the reaction NH2N* → NH2* + N* on Ru(10-11) / RPBE//rev-vdW-DF2 (remark: not checked against measurements) / ΔE_rxn (species adsorbed separately): -1.68 eV
elementary step Mo(CH3NCH2)* + * → Mo* + CH3NCH2* on Mo(111) / optB88-vdW//rev-vdW-DF2 (remark: this method puts whole depositions too far uphill) / ΔE_rxn (species adsorbed separately): -0.06 eV